mTASK gives monoclinic Sr2CaSnTe3Se (Pm, no. 6) a direction-averaged hole mass m_h (harmonic mean) of 0.664 m₀. DFT-LDA gives rhombohedral CdAlBiSe (R3m, no. 160) (remark: without LO-TO splitting) a maximum zone-center phonon frequency (no LO-TO splitting) of 337 cm^-1. sX-LDA predicts that Ba2SiO4 (I4/mmm) has a calculated band gap E_g of 4.27 eV. BEEF-vdW gives trigonal AlB2P2Sb (P3m1, no. 156) (remark: without LO-TO splitting) a maximum zone-center phonon frequency (no LO-TO splitting) of 690 cm^-1.